DFT results

At the SCAN level, HfZr3O [Pm-3m] shows a formation energy of -1.2 eV per atom.
At the r2SCAN0 level, YInTe2 [R-3m] shows a calculated band gap of 1.2 eV.
When unstrained YB2 (P6/mmm) is measured, the band gap is 0 eV (metallic, no gap). At the HSE12+SOC level, YB2 [C2/m] (on the lattice of YC2) shows a calculated band gap of 0.0 eV.
According to PBE0, BSi2As [I-42d] (+0.75% biaxial strain in the (001) plane) has a calculated band gap of 1.3 eV.
At the HISS+SOC level, hexagonal perovskite barium nickel trioxide (-3% uniaxial strain along [0001]) shows a lowest optical phonon at the zone centre (negative if imaginary) of 55.19 cm⁻¹.
According to rev-vdW-DF2, CsHSe [I4mm] (remark: without LO-TO splitting) has a highest zone-center phonon frequency of 2303 cm⁻¹.
Measurements on VO2 (low-temperature phase, P21/c) find a highest zone-centre phonon of 710 cm⁻¹ (infrared-active, E perpendicular to a_m, infrared spectroscopy). According to LDA+U, VO2 [Fm-3m] (remark: without LO-TO splitting) has a highest zone-center phonon frequency of 550 cm⁻¹.
At the vdW-DF-cx level, RbAuC2 [P4/mmm] shows a calculated band gap of 2.0 eV.
At the r²SCAN level, ordered AgScS1.5Se0.5 [C2] (-2% biaxial strain in the (001) plane) shows an energy relative to the unstrained cell of 2.727 meV/atom and a mean in-plane stress, positive in tension of -0.856 GPa.
According to r²SCAN, SrPt2ZnIn [I-4m2] has a resistivity times mean free path, ρλ (along c) of 13.30 10⁻¹⁶ Ω m².
According to G0W0+BSE, cubic perovskite barium zirconium oxide (+1% uniaxial strain along [001]) has a refractive index at 589 nm with excitons of 2.240.
At the HSE06 level, Ba2Ca2P2O [I4/mmm] shows a calculated band gap of 1.1 eV.
At the HSE06 level, TaNb3P2N2 [Cm] shows a volume of 13 Å³ per atom.
At the r²SCAN level, BaCrNiAs2 [I-4m2] (+3.6% biaxial strain in the (100) plane) (remark: doubtful; without LO-TO splitting) shows a highest zone-center phonon frequency of 272 cm⁻¹.
At the r²SCAN level, CsTlCu2Br3Cl [P1] (+1.2% biaxial strain in the (001) plane) (remark: without LO-TO splitting) shows a highest zone-center phonon frequency of 354 cm⁻¹.
According to PET-OMAD-S (machine-learned potential), V3PtN [Pm-3m] has a volume of 12 Å³ per atom.